{"formula": "scottyite (BaCu2Si2O7)", "xc": "r2SCAN+U", "average spin moment ms per Cu site including the moments it induces [μ_B]": 1}
{"formula": "RhTaO4 (rhodium tantalum oxide)", "sg": "Cmmm, No. 65", "xc": "r²SCAN", "average QTAIM charge of Rh [e]": 1.49, "average QTAIM charge of Ta [e]": 3.02, "average QTAIM charge of O [e]": -1.13}
{"formula": "Ba2La3Cr3Ti2O15", "sg": "Cmmm, No. 65", "xc": "r2SCAN+U", "average QTAIM charge of Ba [e]": 1.56, "average QTAIM charge of La [e]": 2.17, "average QTAIM charge of Cr [e]": 1.87, "average QTAIM charge of Ti [e]": 2.36, "average QTAIM charge of O [e]": -1.33}
{"formula": "SrIrPdGe2 (strontium iridium palladium germanide)", "sg": "P4/nmm, No. 129", "xc": "r²SCAN", "elastic tensor component C11 [GPa]": 166, "elastic tensor component C12 [GPa]": 76.2, "elastic tensor component C13 [GPa]": 104, "elastic tensor component C33 [GPa]": 156, "elastic tensor component C44 [GPa]": 40.0, "elastic tensor component C66 [GPa]": 11.5}